DFT results

LDA predicts that a neutral S vacancy (6-fold site) in Ti2OSSe (P-6m2) (30-atom cell) has an average DOS within approximately ±0.4 eV of the Fermi level of 0.726 states/eV per atom.

PBEsol gives Ge substituting for As in InAlAsSb (R3m) (1 in 7) an average DOS within approximately ±0.4 eV of the Fermi level of 0.132 states/eV per atom.

r2SCAN predicts that ZrPtGe2 (Pmn21) has an average DOS within approximately ±0.4 eV of the Fermi level of 0.347 states/eV per atom.

PBEsol gives V_{Cu}^{0} in tetragonal ZrCuSiAs (P4/nmm) (supercell of 32 atoms) an average DOS within approximately ±0.4 eV of the Fermi level of 0.196 states/eV per atom.